At the HSE06-D3(BJ) on r²SCAN+rVV10 geometries level, a lone N atom on a substrate-free pristine SiO$_{2}$ bilayer with a hexagonal lattice (remark: r2SCAN+rVV10 missed the one such barrier measured; the atom probably desorbs more easily than it passes; a lower state that displaces an atom of the sheet isn't counted; partly strain, at r2SCAN+rVV10's lattice constant) shows a barrier to pass through the sheet from its deepest site of 0.43 eV.
At the rev-vdW-DF2 level, an ordered monolayer of the alkyne C12H5F17 (Si-H* + R-C≡CH → Si-CH=CHR*, R = 1H,1H,2H,2H-perfluorodecyl) on H-capped Si(111) (every first-layer Si bearing a single H) (2.61 molecules per nm², 1 per cell) (remark: this kind of calculation missed its lab check; such changes were mostly too negative) shows a work function shift relative to the uncoated surface, from the vacuum potential step in the absence of band bending of 0.64 eV.
According to r²SCAN-D4/SMD//B3LYP-D4, the combined attack of HF and H$_{3}$O⁺ on a SiF$_{3}$-OSiF$_{3}$ cluster representing SiO$_{2}$ with Si–O bond rupture in aqueous medium (3 further explicit waters, etchant at 1 mol/L, its parts already together, associative path) (remark: this method missed its lab check; rough, as its top isn't a saddle) has an overall free-energy barrier ΔG‡ (25 °C, largest climb from the reactants or any earlier minimum) of 32.3 kJ/mol and a log10 of the pseudo-first-order Eyring rate constant per bond in s⁻¹ at 25 °C and 1 mol/L preassociated etchant of 7.1.
At the dielectric-dependent range-separated hybrid r²SCAN level, WSi$_{2}$N$_{4}$ (monolayer, freestanding) with Si in place of one inner N atom (remark: the same atoms are lower as another defect; such values missed their lab check) shows an acceptor level (0/1-) above E$_{v}$ of 0.96 eV, an acceptor level (0/1-) below E$_{c}$ of 2.30 eV and an ε(0/-1) vs. vacuum of -4.83 eV.